Calculated properties

DD-RSH-CAM predicts that Be replacing Zn (Be(Zn)) in wurtzite ZnO (P6_3mc) has a distance from the Be atom to its nearest neighbour, O (charge +2) of 1.58 Å, a displacement of the Be atom from the lattice site (charge +2) of 0.31 Å, a distance from the Be atom to its nearest neighbour, O (charge 0) of 1.70 Å and a displacement of the Be atom from the lattice site (charge 0) of 0.02 Å.
HSE06 predicts that Be on Ti's site in anatase TiO2 (I41/amd) (remark: this charge state isn't settled) has a distance from the Be atom to its nearest neighbour, O (charge +4) of 1.54 Å, a displacement of the Be atom from the lattice site (charge +4) of 0.82 Å, a distance from the Be atom to its nearest neighbour, O (charge +1) of 1.60 Å, a displacement of the Be atom from the lattice site (charge +1) of 0.73 Å, a distance from the Be atom to its nearest neighbour, O (charge -2) of 1.57 Å and a displacement of the Be atom from the lattice site (charge -2) of 0.83 Å.
HSE06 predicts that Be replacing Zn (Be(Zn)) in Ga1 In1 O4 Zn1 (R3m) (remark: this charge state isn't settled) has a distance from the Be atom to its nearest neighbour, O (charge +3) of 1.60 Å, a displacement of the Be atom from the lattice site (charge +3) of 0.71 Å, a distance from the Be atom to its nearest neighbour, O (charge 0) of 1.72 Å and a displacement of the Be atom from the lattice site (charge 0) of 0.05 Å.